Calculated properties

[r2SCAN on r2SCAN+rVV10 geometries] bare (001) surface of monoclinic HfO₂, Cl atom (bonded to Ti, and to Hf of the surface) of intact adsorbed TiCl4, adsorbate coverage of 0.95 per nm² (remark: the surface is metastable, as it has a lower form; at best metastable, as a reacted form is lower): ground-state QTAIM charge of Cl = -0.62 e, Bader charge of Cl with the core hole (hole charge included) = 0.03 e, adsorbate's uptake of Bader electrons in response to core ionisation (overstates the charge transfer) = 0.21
[r²SCAN] quartz (silica) [No. 154], nearest-neighbor Ge(Si)–Cuᵢ pair, minimum-energy configuration at every charge state (remark: not checked against measurements): relaxation volume in charge state +1 with the Fermi level at the valence band maximum = 11.0 Å³, relaxation volume for q = +1, E_F at the CBM = 25.9 Å³, slope of defect formation energy vs. (001) biaxial tensile strain, charge state +1, Fermi level at VBM = -53 meV/%, strain derivative of the defect formation energy for uniaxial stress along [100] (tensile strain positive), charge state +1, E_F at the VBM, minimum over defect orientations = -37 meV/%, upper limit over orientations of the formation energy vs. tensile strain slope, uniaxial stress along [100], charge +1, Fermi energy at the valence band edge = -13 meV/%
[optB88-vdW//rev-vdW-DF2] CH₂CH* → C₂H₂* + H* on D0₂₃-ZrAl₃(110), Al-terminated (remark: the same calculation in rev-vdW-DF2 missed its lab check): activation energy from the adsorbed reactant = 0.89 eV
[r2SCAN+rVV10] (100) facet of LiF, ligand transfer F* + Al(NMe2)3 → NMe2* + AlF(NMe2)2, which hands NMe2 to a top Li atom (originally bonded to 5 F), in-plane supercell area: 1.18 nm2 (remark: a surface atom is also pulled from its site; the product has a lower form): zero-point contribution to the reaction energy with reactants and products both at infinite separation = 0.03 eV
[HISS] an O vacancy near the interface of amorphous La2O3 on amorphous HfO2, 0.5 Å into the amorphous HfO2 from interface 1, total charge +1, reaction: H in the O vacancy → the vacancy + H on a nearby anion (remark: one path at one site in one model; not checked against measurements): energy of the final state relative to the initial state = 2.80 eV
[PW6B95-D3(BJ)//ωB97X-D3(BJ)] the gas-phase reaction Ru(C2H5)Cp(CO)2 + Si(OH)2(OSiH3)2 → Ru(OSi(OH)(OSiH3)2)Cp(CO)2 + C2H6, second reactant: a molecular model of a geminal silanol; surface modeled: silica (remark: not checked against measurements; DFT didn't confirm the whole path): singlet TS enthalpy at 298 K with respect to the isolated reactants (step 1 of 2) = 118.7 kJ/mol
[PBEsol] Si(110) covered with hydrogen except at the reacting site, band of the rock of AsH2 bonded to Ge (mixed with the wag of AsH2 bonded to Ge; one mode per cell) at the reacting site after the step AsH3(g) → AsH2* + H* (at two bonded surface atoms (bare Ge and bare Ge)), slab model with a cell area of 1.3 nm² (remark: not checked against measurements; the product may have lower forms): out-of-plane IR intensity per cell = 0.1 km/mol
[a collision-limit estimate on ωB97M(2)//PBE0-D3(BJ)] gas-phase reaction [ZnHMe]2 → 2 ZnHMe (remark: not checked against measurements): upper-bound log10 k(p→∞) at 200 °C, with k in s⁻¹ = 11.6, upper-bound log10 k(p→∞) at 300 °C, with k in s⁻¹ = 12.5, upper-bound log10 k(p→∞) at 400 °C, with k in s⁻¹ = 13.1
[r²SCAN] an extra Ir atom in amorphous Y2Si2O7, charge +3, mean over cells' lowest sites (remark: a learned potential made the glass): Bader charge on the Ir atom = 1.40 e, total magnetic moment = 0.0 Bohr magnetons
[binary-encounter-Bethe (BEB) theory on G0W0 levels//ωB97X-D3(BJ)] gaseous SnCl2(NMe3), name: dichloro(trimethylamine)tin (remark: this method missed its lab check): maximum total ionisation cross section by electron impact = 22.8 Å²
[TASK on r2SCAN geometries] GaP (F-43m) at a substitutional Cd doping level of 7.7×10²⁰ cm⁻³ (Ga-site dopant fraction x = 3.12%), neutral dopants in a periodic supercell, undoped r2SCAN lattice parameters, without SOC (remark: not checked against measurements): Fermi velocity relative to that of the undoped band, corrected for supercell zone folding = 0.96, unfolded spectral weight at the Fermi wave vector k_F = 83 %, proportion of the band's wavefunction weight on Cd sites at E = E_F = 4.7 %, site-projected band weight at the Fermi surface (replaced atom, before doping) = 0.8 %
[r2SCAN on r2SCAN+rVV10 geometries] clean TiN(100) surface, O atom (bonded to C and Si, and to Ti of the surface; O-C 1.43 Å, O-Si 1.70 Å, O-surface Ti 2.21 Å) of intact adsorbed Si(OEt)4, adsorbate coverage of 0.86 per nm² (remark: the hole is probably overscreened in this small cell): Bader charge of O with the core hole (hole charge included) = -0.81 e, adsorbate's uptake of Bader electrons in response to core ionisation (overstates the charge transfer) = 0.39
[r²SCAN] wurtzite aluminum nitride, nearest-neighbor Hf(Al)–Sc(Al) pair, minimum-energy configuration at every charge state (remark: not checked against measurements): relaxation volume in charge state -1 with the Fermi level at the valence band maximum = 17.0 Å³, relaxation volume for q = -1, E_F at the CBM = 10.3 Å³, slope of defect formation energy vs. (001) biaxial tensile strain, charge state -1, Fermi level at VBM = -580 meV/%, strain derivative of the defect formation energy for uniaxial stress along [100] (tensile strain positive), charge state -1, E_F at the VBM, minimum over defect orientations = -209 meV/%, upper limit over orientations of the formation energy vs. tensile strain slope, uniaxial stress along [100], charge -1, Fermi energy at the valence band edge = -206 meV/%
[RPBE//rev-vdW-DF2] reaction AlH3(N(CH3)3)* → AlH2(N(CH3)3)* + H* on Al-terminated Al3Ta(110) precovered with 3.6 N(CH3)2 per nm², periodic surface cell of 1.4 square nanometres (remark: the layer rearranges into a higher form than its reference, and a lower one may exist; any barrier to entering the layer is left out; only an estimate, as no saddle converged): transition-state energy referenced to the vapour-phase reactant = 0.89 eV
[DD-PBE0 on HSE06 geometries] wurtzite gallium nitride, nearest-neighbor As(N)–Ca(Ga) pair, charge 0, spin 1/2, about C3v symmetry, nucleus: Ga with 4 N at 1.96 to 1.97 Å, 3.12 Å from the atom with the most spin (remark: the isotropic part lacks core polarization): ⁶⁹Ga isotropic hyperfine coupling = -9.99 MHz, dipolar hyperfine coupling T(⁶⁹Ga) (A∥ = A_iso + 2T) = 0.41 MHz
[r²SCAN] amorphous In-Ga oxide (In:Ga = 1:2), O atom (bonded to 1 In and 2 Ga at 1.90 to 2.09 Å), defect-free, quenched sample 4 (remark: such values missed their lab check; a learned potential made the glass): ¹⁷O quadrupole coupling C_Q (eQV_zz/h) = 5.17 MHz, asymmetry parameter η of the electric field gradient tensor = 0.41